RPBE gives interfacial diffusion of Bi at the Cu(111)/TaN(0001) coincidence interface with N-terminated WC-type TaN (periodic interface cell with 4:3 surface cells, 30° between the lattices, TaN strain -0.6% × -0.6%) (remark: the same calculation in r2SCAN missed its lab check; an idealized interface) an energy difference between substitutional Bi and the most stable state of Bi there of 0.30 eV and an energy of substitutional Bi paired with an Cu-site vacancy, relative to the lowest-energy Bi state there of 0.00 eV.